| Compound | Space group | Case | Theory | Average surface energy [J m⁻²] | Azimuthally averaged mean surface stress (tensile > 0) [N/m] |
|---|---|---|---|---|---|
| LaPtZn3(001) | Cmcm | terminated by LaPtZn over 2 Zn and, on the other side, terminated by 2 Zn over LaPtZn | r²SCAN | 1.21 | 0.0 |